DFT results

amorphous SiO2 surface bearing 4.1 OH groups per nm², pentanenitrile adsorbed, 1.45 nm² supercell by transition-state theory on rev-vdW-DF2//r2SCAN+rVV10 (remark: not checked against measurements; one patch of a glass that a learned potential made; the slab has a lower form) => Arrhenius activation energy of molecular desorption at 250 °C 1.09 eV, 150 °C rate constant for desorption as the intact molecule, as log10(k/s⁻¹) 5.2, 250 °C rate constant for desorption as the intact molecule, as log10(k/s⁻¹) 7.7, 350 °C rate constant for desorption as the intact molecule, as log10(k/s⁻¹) 9.4, 450 °C rate constant for desorption as the intact molecule, as log10(k/s⁻¹) 10.6